Calculated properties

Compound  Space group  Method  Density of states within about 0.2 eV of the Fermi level [states/eV per atom]
SnGeSi  P-3m1  vdW-DF3-opt2  0.038